Computed values

- H<sub>6</sub>AlO<sub>4</sub>Cl (space group C2/c): PBEsol lattice parameter a 8.646 Å, b 13.21 Å, cell length c 5.144 Å
- monoclinic Cu4InGaAl2O8 (space group #10): PBE enthalpy of formation -1.60 eV per atom
- TiTaSi<sub>4</sub> (space group C2), Sn atom occupying a Ta lattice site (Sn<sub>Ta</sub>), on 1 of 5 sublattice sites: PET-OMAD-S (machine-learned potential) substitutional energy 4.39 eV
- BaPbHf<sub>2</sub>O<sub>6</sub> (space group P4/mmm): revPBE CBM effective mass 0.68 m0
- Cu, (110) surface plane, slab thickness = 7.5 Å: PBE E<sub>vac</sub> − E<sub>F</sub> 4.12 eV; vs observed: work function = 4.48 eV (fcc, single crystal, (110) face, photoemission)
- HfC (space group P6<sub>3</sub>mc): PBE0 calculated largest spacing between adjacent energy levels near the Fermi level 2.235 eV, calculated HOMO-LUMO energy gap ΔE<sub>HL</sub> 2.235 eV
- tetragonal CrB, (110) surface plane, slab thickness = 4.1 Å: LDA electronic density of states near the Fermi level (within about 0.4 eV) 0.702 states/eV per atom
- PdZnAl4 (space group I422), (100) surface, 9.3 Å film: PBE surface energy σ 1.00 J/m^2
- TaC, (11-20)-oriented slab, approximately 8 Å thick, with W on the outermost Ta sites: PBE average nearest-neighbor distance ⟨d<sub>NN</sub>⟩ 2.130 Å, separation of the outermost nuclei along the surface normal 5.689 Å, substituent–host NN distance in the slab 2.009 Å
- Ga<sub>3</sub>P<sub>2</sub>As (space group P3m1), (11-20) surface plane, slab thickness = 5.8 Å: PBEsol calculated E<sub>g</sub> (direct) 0.563 eV
- IrNi2Au (space group Pmmm), (110) surface, 6.5 Å film: PBE (remark: doubtful) magnetization M 0.39 μB per atom
- ZrSiS (space group P4/nmm), (100) surface plane, slab thickness = 5.3 Å: PBEsol surface energy σ 1.95 J/m^2
- chalcopyrite MgSiP<sub>2</sub>: PET-OMat-S (machine-learned potential) single-crystal elastic constant C44 51.09 GPa, Poisson's ratio from the Hill-averaged bulk and shear moduli 0.295, longitudinal wave velocity of the polycrystalline aggregate 7.135 km s⁻¹, transverse wave speed c<sub>T</sub> in a polycrystalline solid 3.849 km s⁻¹, Debye temperature derived from elastic moduli 462.3 K
- Ga<sub>3</sub>Al<sub>3</sub>P<sub>4</sub>Sb<sub>2</sub> (space group Pmm2), Sn atom occupying a Sb lattice site (Sn<sub>Sb</sub>) (next to 4 Ga), on 1 of 4 sublattice sites: PBEsol lattice parameter a 3.915 Å, b 12.09 Å, cell length c 5.767 Å, ⟨d⟩ from the doped site to its 4 NNs 2.599 Å, change in cell volume per atom -0.271 %
- Sn4SiGe5 (space group R3m), N substituting for Ge (next to 3 Ge and 1 Sn), 6.67% N: PBEsol electronic density of states near the Fermi level (within about 0.4 eV) 0.215 states/eV per atom
- CuAl3 (space group C2/m), Ge substituting for Al (next to 9 Al and 3 Cu), 1 in 27: PBE electronic density of states near the Fermi level (within about 0.4 eV) 0.346 states/eV per atom